With G0W0 with spin-orbit coupling, we obtain for Rb$_{2}$SnSb$_{2}$ (No. 72) a computed band-gap energy of 1.5 eV.

With r2SCAN+U, we obtain for Sr2NiRuO6 (Fm-3m) a volume per atom of 12 Å³/atom.